First-principles data

We ran DFT-r2SCAN on Pt6Cu5Si in Cmmm and found that its mean interband ε2 from 800 to 2500 nm is 29. When Ti₃Fe₂ in P4/mmm, no. 123 is calculated with DFT-r2SCAN, the mean interband ε2 from 800 to 2500 nm is 32.